Computed values

Task: estimate the transition-state theory on ωB97M-V//r2SCAN+rVV10 result for pivalic acid adsorbed on amorphous HfO2 with 6.7 OH/nm² (1.19 nm² surface unit cell, gas-phase pressure of 10 Pa) (remark: not checked against measurements; one patch of a glass that a learned potential made).
Answer: log10 of the equilibrium fractional coverage by the intact molecule, ignoring reactions (250 °C) -0.1

Q: What does PBE0-D3(BJ)//ωB97X-D3(BJ) give for the gas-phase dissociative electron attachment e⁻ + SnS → Sn + S⁻ (remark: not checked against measurements; an atom's spin-orbit lowering may be too small)?
A: The thermochemical threshold energy at 0 K is 2.74 eV.